Simulation summary

| crystal | space group | method | remark | highest zone-center phonon frequency [cm⁻¹] |
|---|---|---|---|---|
| AlCu2Co3 | C2/m, #12 | SevenNet-0 (machine-learned potential) | without LO-TO splitting | 326 |
| Si7Ge2Sn5 | R3m, #160 | PET-OMat-S (machine-learned potential) | without LO-TO splitting | 447 |